Simulation summary

r2SCAN+rVV10 predicts that ordered CdSe0.5S0.5 (I-42d) has a m_e* of 0.13 m0. r2SCAN+U predicts that Mn3O2F4 (P-1) has a m_e* of 1.30 m0. r²SCAN gives SnPbCd2Rb4 (Amm2) a m_e* of 0.55 m0. r²SCAN predicts that Li4Be3(AsO4)3Cl (P-43n) has a m_e* of 0.62 m0. r²SCAN gives Ti12Bi15YO48 (P1) a m_e* of 1.40 m0. r2SCAN+rVV10 gives Ba2SiPo2S2 (P21/m) a m_e* of 0.40 m0. r2SCAN+rVV10 gives InLi4Br5 (P3m1) a m_e* of 0.99 m0. r2SCAN+rVV10 predicts that Tl2PtAs2S6 (P-3) has a m_e* of 0.82 m0. r2SCAN+rVV10 gives RbSm2Ag3Se5 (Cmcm) a m_e* of 0.24 m0. r²SCAN gives EuRhF6 (P-1) a m_e* of 11.00 m0. r2SCAN+rVV10 predicts that USc2Ag2Se6 (C2/m) has a m_e* of 4.10 m0. r2SCAN+U+rVV10 gives CrCsGe2Cl8 (P-3) a m_e* of 3.50 m0. r2SCAN+U gives UAcCa2O6 (R3) a m_e* of 7.90 m0. r2SCAN+rVV10 predicts that CuAu-ordered InAlAs2 (P-4m2) has a m_e* of 0.10 m0. r²SCAN predicts that ScIn3F6 (Fmmm) has a m_e* of 0.43 m0. r2SCAN+rVV10 predicts that Nb3SCl7 (P3m1) has a m_e* of 3.50 m0. r²SCAN predicts that RbNa2PdO2 (Pnnm) has a m_e* of 11.00 m0. r²SCAN predicts that AlAgCsF6 (Pnma) has a m_e* of 3.90 m0. r²SCAN gives ordered Rb1.5K0.5ZnSn (Pm) a m_e* of 0.87 m0. r²SCAN predicts that Rb2In4O7 (P-31m) has a m_e* of 0.29 m0. r2SCAN+U predicts that Mn3CaO6 (P21/c) has a m_e* of 27.00 m0. r2SCAN+U gives Na2CoPd2O6 (C2/m) a m_e* of 2.00 m0. r2SCAN+rVV10 gives C30H10Eu4O26 (P-1) a m_e* of 28.00 m0. r²SCAN predicts that AlNi2Zr2Sb (I-42d) has a m_e* of 0.70 m0.